Calculated properties

Mg2SiO4 (space group Cmc21), holes / r²SCAN + SOC / Seebeck coefficient (1e+18 cm⁻³ doping, 600 K): 798 uV/K / Seebeck coefficient (1e+19 cm⁻³ doping, 600 K): 600 uV/K / Seebeck coefficient (1e+20 cm⁻³ doping, 600 K): 402 uV/K / Seebeck coefficient (1e+21 cm⁻³ doping, 600 K): 208 uV/K